{"formula": "W", "sg": "Im-3m, #229", "case": "He interstitial at the 1/2⟨111⟩ edge dislocation, b = 1/2⟨111⟩, ξ ∥ ⟨112⟩, (110) glide plane, defect repeated periodically every 7.7 Å along the line", "xc": "PBEsol", "distance from He to its nearest atom (at the core) [Å]": 1.74, "Löwdin charge of He (at the core) [e]": 0.19, "distance of its best site from the core's centre [Å]": 1.5, "excess Voronoi volume of its best site in the clean core [%]": 7.4}
{"formula": "Mo", "sg": "Im-3m, #229", "case": "He on an interstitial site at the 1/2⟨111⟩ dislocation of screw character, dislocation with b = 1/2⟨111⟩ lying along ⟨111⟩, defect–image distance 8.1 Å along the line", "xc": "PBEsol", "distance from He to its nearest atom (at the core) [Å]": 1.84, "Löwdin charge of He (at the core) [e]": 0.21, "distance of its best site from the core's centre [Å]": 0.7, "excess Voronoi volume of its best site in the clean core [%]": 2.8}